(101)-oriented SiO₂ in the alpha-cristobalite phase with 4.9 surface F atoms per nm², etch step (*O)SiF3 + H(g) → *OH + SiF3(g) (H• breaking the last Si-O back bond, from the O side; once the site has reacted with 2 HF), 1.63 nm² cell | HSE06-D3(BJ)//r2SCAN+rVV10 (remark: not checked against measurements) | adsorption energy before reaction (negative if bound) -0.02 eV | reaction energy (from the separated reactants to the separated products) 0.96 eV | reaction energy (from the separated reactants to the separated products, at the best site found) 0.83 eV | reaction energy (from the separated reactants to the adsorbed products, before desorption) 0.44 eV
hydrogen-terminated silicon (111) with one Si-H bond per top-layer atom, etch step (*Si)GeH2F + HCl(g) → *SiH + GeH2ClF(g) (HCl breaking the last Ge-Si back bond), 1.15 nm² cell | HSE06-D3(BJ)//r2SCAN+rVV10 (remark: not checked against measurements) | adsorption energy before reaction (negative if bound) -0.33 eV | reaction energy (from the separated reactants to the separated products) -0.12 eV | reaction energy (from the separated reactants to the adsorbed products, before desorption) -0.36 eV | desorption energy of the gaseous product 0.24 eV